First-principles data

AMSET without the carriers' screening of phonons (r2SCAN's bands fitted to HSE06's, with spin-orbit coupling) predicts that Co3 Ge3 Ir1 Sb6 Te3 [No. 148] (temperature: 300, bands: hse06, carriers: electrons, doping: 19) has an AMSET-calculated electron mobility μe at 300 K of 240 cm²/Vs, an AMSET electron mobility along the second-best axis at 300 K of 260 cm²/Vs, a POP share of the total electron scattering rate at 300 K (pure crystal) of 96 %, an inverse electron lifetime due to polar phonons in the impurity-free crystal at 300 K of 11.8 per ps, an AMSET-calculated mobility at 300 K for an electron concentration of 10¹⁹ cm⁻³ of 155 cm²/Vs and an electron conductivity σn at 300 K (10¹⁹ electrons/cm³, AMSET) of 249 S/cm.